Crystal	Symmetry	Case	Theory	Result
CoMg4	No. 87	neutral native magnesium interstitial (Mg_i), 60-atom host supercell	PBEsol	density of states within about 0.4 eV of the Fermi level 0.526 states/eV per atom; spin polarisation near the Fermi level -5.68 %; net spin moment of the cell 2.6 μB; largest spin moment on one atom 1.028 μB
Cu2Ge	No. 129	-	PBEsol	density of states within about 0.4 eV of the Fermi level 0.333 states/eV per atom
GaHf2C	No. 166	neutral hafnium vacancy (V_Hf), 28-atom host supercell	HISS	density of states within about 0.4 eV of the Fermi level 0.304 states/eV per atom
SrFeGa4	Pmma	In substituting for Ga (4-fold site), 1 in 16	HSE06	density of states within about 0.4 eV of the Fermi level 0.316 states/eV per atom; spin polarisation near the Fermi level -14.94 %; net spin moment of the cell 8.825 μB; largest spin moment on one atom 2.831 μB
D03 GaFe3	-	germanium-on-gallium substitution (Ge_Ga), substitution level 1/8	PBEsol	density of states within about 0.4 eV of the Fermi level 0.966 states/eV per atom; spin polarisation near the Fermi level -22.60 %; net spin moment of the cell 46.49 μB; largest spin moment on one atom 2.447 μB
TaHf2Se4Te2	No. 156	phosphorus-on-tellurium substitution (P_Te) (next to 3 Hf), substitution level 1/8	rev-vdW-DF2	density of states within about 0.4 eV of the Fermi level 0.334 states/eV per atom
VTi2C3	No. 139	nitrogen-on-carbon substitution (N_C) (next to 5 Ti and 1 V), dopant: N, 6.67%	HISS	density of states within about 0.4 eV of the Fermi level 0.261 states/eV per atom
GaCuV2	No. 11	-	vdW-DF2	density of states within about 0.4 eV of the Fermi level 0.808 states/eV per atom
Pd3Pt12V	No. 123	-	LDA	density of states within about 0.4 eV of the Fermi level 1.363 states/eV per atom
W3Ta2	No. 166	neutral tungsten vacancy (V_W) (next to 4 Ta and 4 W), 35-atom host supercell	WC	density of states within about 0.4 eV of the Fermi level 0.577 states/eV per atom
ZnPtSr	No. 187	indium-on-zinc substitution (In_Zn), substitution level 1/8	r2SCAN	density of states within about 0.4 eV of the Fermi level 0.399 states/eV per atom
ScS	No. 194	-	SOGGA	density of states within about 0.4 eV of the Fermi level 0.378 states/eV per atom
In3Sc10Sb3	No. 189	hafnium-on-scandium substitution (Hf_Sc) (next to 3 In, 3 Sb and 2 Sc), substitution level 1/20	HSE06	density of states within about 0.4 eV of the Fermi level 0.521 states/eV per atom
ZnAuRh2Ba4	No. 187	neutral gold vacancy (V_Au), 32-atom host supercell	HSE06	density of states within about 0.4 eV of the Fermi level 0.585 states/eV per atom
Ti3GaC	Pm-3m	neutral C vacancy, 40-atom cell	HSE06	density of states within about 0.4 eV of the Fermi level 0.495 states/eV per atom
PdBaN	No. 131	oxygen-on-nitrogen substitution (O_N), substitution level 1/8	r2SCAN	density of states within about 0.4 eV of the Fermi level 0.468 states/eV per atom
ZrNb2C3	Immm	neutral C vacancy (site 1 of 2), 30-atom cell	SCAN+rVV10	density of states within about 0.4 eV of the Fermi level 0.300 states/eV per atom
W4NbZr	No. 216	iron-on-tungsten substitution (Fe_W), substitution level 1/16	HSE06	density of states within about 0.4 eV of the Fermi level 0.449 states/eV per atom
Nb3B4	No. 12	vanadium-on-niobium substitution (7-fold site), substitution level 1/15	r²SCAN+SOC	density of states within about 0.4 eV of the Fermi level 0.299 states/eV per atom
Zn2Ga2Al3	P-1	-	r2SCAN	density of states within about 0.4 eV of the Fermi level 0.345 states/eV per atom
PtV3Hf2	No. 166	zinc-on-platinum substitution (Zn_Pt), substitution level 1/4	vdW-DF2	density of states within about 0.4 eV of the Fermi level 1.020 states/eV per atom
Ti6ZnAs2	P31m	-	PBEsol	density of states within about 0.4 eV of the Fermi level 0.780 states/eV per atom
Zr2Pt2Te3Se5	Pm	-	rSCAN	density of states within about 0.4 eV of the Fermi level 0.188 states/eV per atom
Au4RhBa8	No. 166	-	r²SCAN+D3(BJ)-ATM	density of states within about 0.4 eV of the Fermi level 0.717 states/eV per atom